formula; symmetry; system; functional; remark; result
CaN2Zr; R-3m; -; PBEsol; -; volume 13 Å³/atom
Ca3Bi3As2PS3; Cm; -; r²SCAN+D3(BJ); -; hole mass (harmonic mean over directions) 0.514 m_e
As5BGa2In2; R3m; ε_biax = -1.5% in the (0001) plane; MACE-MPA-0 (machine-learned potential); -; "energy relative to the unstrained cell 4.284 meV/atom; mean in-plane stress, positive in tension -1.919 GPa"
AlPt3; Pm-3m; ε_biax = -1% in the (111) plane; v2-sregTM; -; "density of states within about 0.2 eV of the Fermi level 0.662 states/eV per atom; mean Fermi velocity 3.860 10⁵ m/s"
Ba2SrMgTe4; P2/m; -; PBEsol; without LO-TO splitting; highest zone-center phonon frequency 168 cm-1
Ag2HfO6S; Fm-3m; at 7.5 GPa; r2SCAN; -; volume 10 Å³/atom
BaNb5O8; P4/m; -; PET-MAD-S 1.6 (machine-learned potential); -; volume 13 Å³/atom
C2GaNb4P; P-6m2; at 3 GPa; WC; -; density of states within about 0.2 eV of the Fermi level 0.372 states/eV per atom